| formula | space group | system | functional | calculated min. direct gap [eV] | measured |
|---|---|---|---|---|---|
| ferroelectric LiTaO3 | - | - | PBE0@PBE | 6.353 | smallest direct gap = 4.9 eV (298 K) |
| (010) monoclinic In3Al2GaP3As3 surface | Cm | t_film = 18.4 Å | PBE0@PBE | 2.611 | - |
| CdSe | - | (110) slab, around 13 angstroms thick, outermost selenium swapped out for tellurium | HSE06@PBE | 1.537 | - |
| (110) tetragonal ordered Ga0.5Al0.5N surface | P4/mmm | t_film = 18.6 Å | LDA | 1.200 | - |
| 3R-WS2 | R3m | isolated sheet, number of layers: 2 | PBE | 1.840 | bulk WS2 (3R, R3m): smallest direct gap = 2.06 eV (77 K, A exciton transition energy, exciton binding not added) |
| (100) orthorhombic ordered Ba0.5Ca0.5ZrO3 surface | Imm2 | t_film = 11.7 Å | AM05 | 3.873 | - |
| Na2Mg2SbAs | Pmma | (110) surface, 6.7 Å film | HSE06 | 1.214 | - |
| (010) orthorhombic In3PSb2 surface | Imm2 | t_film = 13.4 Å | LDA | 0.281 | - |